According to PBE+D3(BJ), P_Se (site 1 of 2) in γ-indium monoselenide (substitution level 1/14) has a lattice parameter a of 4.054 angstrom, a c-axis lattice parameter of 24.43 angstrom, a mean distance between the dopant and its 3 nearest neighbours of 2.526 angstrom and a volume change per atom of -1.109 %.